Calculated properties

[DFT (r2SCAN)] Sc4ZrRh (space group C2/m, no. 12): magnetic moment = 0.03 μ_B/atom
[DFT (r2SCAN)] ScCuGa (space group P-62m, no. 189): average QTAIM atomic volume of Sc = 11.2 Å³, average QTAIM atomic volume of Cu = 18.2 Å³, average QTAIM atomic volume of Ga = 18.8 Å³